DFT results

Compound, Symmetry, System, Functional, Remark, ΔE_sub [eV]
tetragonal InTe, I4/mcm, "Al_{In} defect (4-fold site), 1-in-16 replacement", GGA-PBE, doubtful, -0.35
InGaP₂, R3̄m, "Ge_{P} defect, 1-in-14 replacement", GGA-PBE, -, -0.11
CsAlO2, I41/amd, "Ge substituting for Al, under -1% of biaxial strain in the (001) plane, 1 in 8", LDA, doubtful: it includes the strain energy of another functional's geometry, 6.05
Sn₂S₃Te, R3̄m, "Bi_{Te} defect, 1-in-4 replacement", PBE+D3, -, 0.89
Ga7AsSb6, Cm, "S substituting for Sb (site 3 of 6), 1 in 18", GGA-PBE, -, -0.08
Hf3Se5S, -, "As substituting for S in a sheet, 1 in 4", GGA-PBEsol, -, 2.40
W₃MoSi₈, P2/m, "Hf_{W} defect (site 1 of 2), 1-in-6 replacement", SevenNet-l3i5 (machine-learned potential), -, -0.12
SnGe₃, P3̄m1, "In_{Ge} defect (site 2 of 3), 1-in-24 replacement", GGA-PBEsol, -, 0.57
3C-SiC, -, "B_{Si} defect, 1-in-16 replacement", PET-OMat-S (machine-learned potential), -, 2.12
K2BiNbO6, Fm-3m, "Zr substituting for Bi, 1 in 4", r²SCAN, -, -7.27
SnMoS₄, P6̄m2, "Bi_{Sn} defect, (0001)-oriented, in-plane biaxial strain of -2%, 1 of 4 sites doped", vdW-DF-cx, doubtful: it includes the strain energy of another functional's geometry, 1.38
GeSi₃O₈, Cmmm, "Nb_{Ge} defect, 1-in-4 replacement", PET-OMat-S+D3(BJ) (machine-learned potential), -, -0.61